First-principles data

[HSE06+D3] C10H6S2 [No. 2], at p = 0.5 GPa: a-axis lattice constant = 5.701 Å, b lattice parameter = 7.608 Å, c = 9.495 Å, D_calc = 1.579 g/cc, mean nearest-neighbour (NN) spacing = 1.220 Å
[r2SCAN] Ta3Zr2Fe2 [C2/m], +2.4% biaxial strain in the (001) plane: a-axis lattice constant = 10.81 Å, b lattice parameter = 3.207 Å, c = 7.681 Å, D_calc = 11.27 g/cc, mean nearest-neighbour (NN) spacing = 2.507 Å, min. Zr–1NN distance = 2.713 Å
[PBEsol] Co1 Fe3 Nb2 [No. 194], at p = 4 GPa: a-axis lattice constant = 4.660 Å, c = 7.758 Å, D_calc = 9.386 g/cc, mean nearest-neighbour (NN) spacing = 2.452 Å, min. Co–1NN distance = 2.373 Å, distance from cobalt to the furthest atom in its first coordination sphere = 2.373 Å
[HSE06] Ag2 Cd1 Se1 Si1 Te3 [No. 8], Cm site ordering, fraction of unlike pairs = 50%: a-axis lattice constant = 8.696 Å, b lattice parameter = 8.810 Å, c = 7.604 Å, D_calc = 5.633 g/cc, mean nearest-neighbour (NN) spacing = 2.533 Å